Calculated properties

We ran RPBE//r²SCAN+rVV10 on the reaction GaMe3 → GaMe2* + Me* (dissociative adsorption) on pristine α-quartz SiO2(0001) reconstructed to close the surface with siloxane bridges (periodic cell with a 1.44 nm² cross section) (remark: r2SCAN+rVV10 missed its lab check on barriers; may be largely strain) and found that its activation energy Ea measured from the adsorbed state is 3.54 eV, its relative energy of the TS (separated reactants = 0) is 3.82 eV and its overall energy barrier (largest rise from any state to a subsequent one) is 3.82 eV. We ran HSE06 on r²SCAN geometries on an In atom (bonded to 6 O; 3.78 Å from the defect) at an O vacancy (charge 0; the missing O was bonded to 1 In and 2 Zn; nearest metals In at 1.2 Å, Zn at 1.8 Å, Zn at 1.8 Å, In at 3.4 Å and Zn at 3.5 Å) in In-Zn-O in the amorphous phase (In:Zn at. ratio 1:1) (remark: such values missed their lab check, which had only other elements; a learned potential made the glass) and found that its ¹¹⁵In C_Q is 151 MHz. We ran r2SCAN on Mn on Ga's site in zinc-blende GaSb (F-43m) (charge -1, 5 unpaired electrons) and found that its Mn-Sb bond length (4 nearest Sb atoms) is 2.68 angstrom and its Mn–Sb stretching force constant for the 4 nearest Sb neighbors is 5.0 eV/Å². When a free-standing (011) film of 8 cation layers cut from polar orthorhombic (Pca21) ZrO2 (polar axis c, at -1.5% biaxial strain, bare) is calculated with PBEsol on r²SCAN+rVV10 geometries (remark: not checked against measurements; it may have no barrier to the lower form; only metastable), the difference in vacuum energy level, positively poled face minus negatively poled face is -1.60 eV. When a platinum dopant on an aluminum site in alpha-Al2O3 (No. 167) (total spin moment of 1 μB in the -2 charge state and 0 μB in the -3 charge state) is calculated with HISS (remark: one charge is never the lowest (negative U)), the configuration-coordinate difference ΔQ between the q = -2 and q = -3 equilibrium geometries is 5.22 amu^½ Å and the maximum atomic displacement between charge states -2 and -3 is 0.34 angstrom. We ran r²SCAN+rVV10 on the etch step (*N)2(*NH)SiF + FNO(g) → (*N)2SiF2 + *NH(NO) (FNO breaking the Si-N back bond (to *NH)) on β-phase Si3N4 (0001) surface functionalized with fluorine at 6.0 atoms/nm² and NH at 6.0 groups/nm² (periodic slab with a lateral area of 1.50 nm²) and found that its Δμz per cell (surface with adsorbed products − initial surface, z pointing out of the surface) is -0.37 e Å. We ran r²SCAN+rVV10 on W(CO)6 adsorbed on hydroxylated m-HfO2(001), 7.6 bridging OH nm⁻² (molecularly adsorbed at 0.95 per nm²) and found that its surface deformation energy is 0.04 eV, its adsorbate contribution to the deformation energy is 0.02 eV, its interaction energy between the distorted adsorbate and distorted surface is -0.81 eV and its Ec^nl contribution to E_ads is -0.48 eV. When a substitutional bismuth atom in Si-I (charge 0, spin 1/2, about Td symmetry, nucleus: Si with 4 Si at 2.36 Å, 4.48 Å from the atom with the most spin, mean of 6 alike) is calculated with r²SCAN on HSE06 geometries (remark: the cell is far too small for this state), the Voronoi spin population of the atom is 0.003 electrons. When F on O's site next to N on O's site in anatase TiO2 (I41/amd) (charge 0, Cs symmetry) is calculated with HSE06 at r²SCAN's lattice, the interatomic distance d_N–Ti from the defect N, averaged over 3 adjacent Ti atoms is 1.898 angstrom and the interatomic distance d_F–Ti from the defect F, averaged over 2 adjacent Ti atoms is 2.066 angstrom. We ran HSE06 on r²SCAN geometries on an O atom (neighbours Ga at 1.87 Å (which has 4 O), Ga at 1.88 Å (5 O), Ga at 1.99 Å (4 O); 2.6 Å from the defect) at an O vacancy holding one H (charge 0; as H on metal; the missing O was bonded to 3 Ga; nearest metals Ga at 1.5 Å, Ga at 1.7 Å, Ga at 2.7 Å, Ga at 2.8 Å and Ga at 3.4 Å) in amorphous Ga2O3 (a-Ga2O3) (remark: a learned potential made the glass; this form is never the stable one in HSE06) and found that its s-like net spin within the atom's PAW radius is 0.008 electrons and its p-orbital spin population in the atom's PAW sphere is 0.037 electrons. When a Zn atom (bonded to 3 O and 1 H; to 3 O without the defect; 1.66 Å from the defect) at an O vacancy with one H 3.0 Å away (charge -1; as H on metal; the missing O was bonded to 1 In and 3 Zn; the metals nearest to the vacant site are Zn at 1.4 Å, Zn at 1.5 Å, In at 2.1 Å, Zn at 2.5 Å and Zn at 3.2 Å) in In-Zn-O in the amorphous phase (In:Zn at. ratio 1:3) is calculated with r2SCAN (remark: such values missed their lab check; a learned potential made the glass; it may ionize in a larger cell; metals trap two of the electrons, and in HSE06 such forms are almost never as stable as charge +1), the ⁶⁷Zn NQCC (C_Q) is 44.8 MHz and the electric field gradient asymmetry parameter is 0.08. When the one-electron reduction of aqueous [Cu(C2H3O3)(H2O)4]⁺ to neutral [Cu(C2H3O3)(H2O)] with release of 3 H2O (ligand, in any protonation state: glycolate) is calculated with ωB97M-V/SMD//B3LYP-D4 with no outer waters and a literature proton hydration energy (remark: this method missed its lab check; the method's mean absolute error on like measurements is 0.49 V), the E⁰ vs. standard hydrogen electrode is 0.54 V. When the protolytic elimination of CH4 from Ga(CH3)2F + HF to form Ga(CH3)F2 in the gas phase is calculated with transition-state theory with Eckart tunneling on ωB97M-V//ωB97X-D3(BJ) (remark: this method missed its lab check on rates), the log₁₀ of the rate coefficient in cm³ molecule⁻¹ s⁻¹ at 100 °C in the high-pressure limit is -17.2, the log₁₀ of the rate coefficient in cm³ molecule⁻¹ s⁻¹ at 200 °C in the high-pressure limit is -16.4, the log₁₀ of the rate coefficient in cm³ molecule⁻¹ s⁻¹ at 300 °C in the high-pressure limit is -15.8 and the log₁₀ of the rate coefficient in cm³ molecule⁻¹ s⁻¹ at 400 °C in the high-pressure limit is -15.3. When a C atom (in CO; bonded to O, and to O of the surface) of reacted Cr(CO)6 (split into C4CrO4 (on Ir), CO2 (with O from the slab, with no bond to the surface) and CO (on Ir)) on O-covered Ir(111) (0.25 ML, fcc sites, 2×2) (surface concentration Γ = 0.98 nm⁻²) is calculated with RPBE ΔSCF on r²SCAN+rVV10 geometries (remark: its lab check passed, but had no case like this; other products may be lower), the C 1s core-level binding energy relative to EF (calibrated against one experimental peak) is 288.71 eV. We ran HSE06 on a pair made of a zinc dopant on a gallium site and an arsenic-on-gallium antisite defect in zinc-blende GaAs (global-minimum configuration found for each charge state) and found that its hydrostatic strain-induced shift in formation energy for charge state q = 0 at ΔV/V = -1.5% is 43 meV, its hydrostatic strain-induced shift in formation energy for charge state q = 0 at ΔV/V = +1.5% is -43 meV, its formation energy shift for q = 0 under -2% in-plane biaxial strain on (001), energetically preferred orientation is 50 meV, its formation energy shift for q = 0 under +2% in-plane biaxial strain on (001), energetically preferred orientation is -79 meV, its strain-induced shift in formation energy for the lowest-energy defect orientation, uniaxial stress along [110], -1% strain, q = 0 is 4 meV and its strain-induced shift in formation energy for the lowest-energy defect orientation, uniaxial stress along [110], +1% strain, q = 0 is -29 meV. We ran optB88-vdW//rev-vdW-DF2 on the reaction Rh(hfac)(CO)2* → Rh(CF3C(O)CC(CF3)O)(CO)2* + H* on Rh(211) precovered with 10.1 H per nm² (1.78 nm² cell, hfac: hexafluoroacetylacetonate) (remark: the same calculation in rev-vdW-DF2 missed its lab check on clean surfaces' barriers; the barrier may be far too high, as the path may not begin at the reactant's lowest pose) and found that its ETS − EIS, with the adsorbed reactant as initial state is 1.22 eV and its TS energy vs. gas-phase reactant is -1.56 eV. When a lead dopant on an aluminum site in YAG (Y3Al5O12) (No. 230) (site 16a, first coordination shell 6 × O, average site–O distance 1.92 Å) is calculated with r²SCAN with HSE06 band edges (remark: such peaks were too low in GaN; this method missed its lab check on levels), the photoluminescence peak energy for radiative recombination of a valence-band hole with the defect in charge state -1 is 2.46 eV. We ran r²SCAN+rVV10 on one Kr atom in non-crystalline LaAlO3 (at one cell's bottleneck, in a ring of 5 Al and 5 O atoms, centred 1.62 Å from the nearest atom of the undisturbed glass, closest contact Kr to O 2.56 Å) (remark: not checked against measurements; a learned potential made the glass; bonds of the glass change; a lower path may be missing) and found that its energy barrier for permeation from the gas phase to the highest saddle point on the most favourable path through the glass is 4.43 eV and its change in the permeation barrier due to zero-point motion is 0.03 eV. When the etch step (*Ge)2(*GeH)Ge• + C2F6(g) → (*Ge)2(*GeH)GeF + CF3(CF2)(g) (the dangling bond taking F from C2F6) on hydrogen-passivated Ge(100)-2×1 surface with one hydrogen atom on each dimer atom (periodic slab with a lateral area of 1.28 nm²) is calculated with HSE06-D3(BJ)//r²SCAN+rVV10 (remark: not checked against measurements), the initial-state adsorption energy Ead (negative for binding) is -0.21 eV, the energy of the separated products relative to the separated reactants is 0.56 eV, the energy of the adsorbed products relative to the separated reactants is 0.33 eV and the desorption energy of the gas-phase product is 0.23 eV. When a Ga atom (bonded to 5 O; to 4 O without the defect; 3.71 Å from the defect) at interstitial H (charge -1; as H on metal; nearest metals Ga at 1.5 Å, Ga at 2.6 Å, Ga at 2.8 Å, Ga at 3.1 Å and Zn at 3.1 Å) in Ga-Zn-O in the amorphous phase (Ga:Zn at. ratio 2:1) is calculated with HSE06 on r²SCAN geometries (remark: such values missed their lab check; a learned potential made the glass; usually not the lowest form at this charge; includes a lasting rearrangement of the glass), the ⁷¹Ga NMR quadrupolar coupling parameter C_Q is -7.9 MHz. When a lead dopant on a zinc site in sphalerite ZnSe (total spin moment of 0 μB in the +2 charge state and 1 μB in the +1 charge state) is calculated with r2SCAN, the configuration-coordinate difference ΔQ between the q = +2 and q = +1 equilibrium geometries is 2.39 amu^½ Å and the maximum atomic displacement between charge states +2 and +1 is 0.10 angstrom. We ran HSE06 on a substitutional sodium atom in C (No. 227) (total magnetic moment 0 μB for q = +1 and 1 μB for q = 0, metastable configuration at q = 0) (remark: the spin is unsure; may be a broken-symmetry spin state; such energies were too low in their lab check) and found that its Eem for electron capture at q = +1 (vertical, if radiative) is 3.49 eV, its vertical optical ionization energy, electron to the conduction band, initial charge state 0 is 3.78 eV, its vertical emission energy for radiative hole capture at charge state 0 is 1.52 eV and its Franck-Condon photoionization energy for hole release from charge +1 is 1.81 eV. When the reaction Ga(C2H5)3(g) + H* → Ga(C2H5)2* + C2H6(g) (exchange with a surface group; the molecule's C atom bonds to the surface group's H atom, and the rest of the molecule stays on the surface) at a surface P atom on H-covered 2×2 GaP(001) surface (each dimer carrying one hydrogen atom, supercell area 1.18 nm²) is calculated with r²SCAN+rVV10 (remark: not checked against measurements), the pre-reaction adsorption energy, negative when bound is -1.21 eV, the overall reaction energy, from separated reactants to separated products is -1.59 eV and the reaction energy ΔE, separated reactants → adsorbed products (before desorption) is -1.49 eV. When boron in an interstitial position in RuO2 (No. 136) (energetically preferred site, B with 4 neighboring O) is calculated with r2SCAN (remark: run without spin, though r2SCAN would give the crystal moments), the d_min(B-O) is 1.49 angstrom and the B offset from the nearest ideal O position is 1.80 angstrom.